compound	space group	system	method	remark	harmonic wavenumber [cm-1]
beta-Si3N4	P63/m	Ge on Si's site next to Si on N's site, charge +2, Cs symmetry, local vibrational mode: the 3rd highest of 3, mostly of atoms other than the defect's Si, in a phonon gap	RPBE at r2SCAN's lattice	its lab check passed, but had no case like this; may lie within the host's longitudinal optical band	757